Calculated properties

crystal, symmetry, system, theory, remark, surface energy [J/m²]
rutile SnO2, P42/mnm, "(100) surface, 9.5 Å film", DFT (PBEsol), -, 1.30
SrH2 (311) surface, Fm-3m, 10.6 Å film, DFT-LDA, doubtful: it includes the strain energy of another functional's geometry, 0.85
beta-Ge3N4 (0001) surface, -, 7.7 Å film, DFT-LDA, -, 2.44
FeB-type ZrSi (100) surface, -, 3.5 Å film, MACE-MPA-0 (machine-learned potential), -, 2.19